First-principles data

Cs6PbSe4 [P63mc] by r²SCAN+rVV10 -> average Bader charge of Cs 0.75 e, average Bader charge of Pb 0.73 e, average Bader charge of Se -1.30 e
Sr₂HfTcO₆ [Fm-3m] by r²SCAN -> E_f -3.02 eV/atom
C₂₈H₂₈Cl₆Fe₂N₄O₂S₂ [P-1] by r²SCAN+rVV10 -> N–H nearest-neighbor distance 1.02 Å, H–C nearest-neighbor distance 1.08 Å, C–O nearest-neighbor distance 1.23 Å, N–C nearest-neighbor distance 1.33 Å, minimum C–C interatomic distance 1.42 Å, C–S nearest-neighbor distance 1.68 Å
Ti₃Ni₂IrGa₃ [P-62m], 193Ir Mössbauer effect by r²SCAN -> δ(Ir) relative to metallic Ir 0.10 mm/s